With PBEsol, we obtain for SrPdSi [No. 194] a volume of 22.9 Å³ per atom. With AM05, we obtain for infinite-layer SrCuO₂ a density of states within about 0.2 eV of the Fermi level of 0.179 states/eV per atom and a mean Fermi velocity of 6.725 10⁵ m/s. Calculations on gallium arsenide [No. 194] with r2SCAN yield a lowest optical phonon at the zone centre (negative if imaginary) of 61.00 cm⁻¹. With PBEsol, we obtain for In₂GaAl₂As₅ [No. 44] a bulk modulus of 64 GPa.